DFT results

At the DFT-r2SCAN level, the complex formed by the F interstitial and a Sr dopant on a Zr site in m-ZrO2 (q = -3) shows a Bader charge of one Zr atom 3.8 Å from the defect center of 2.66 e.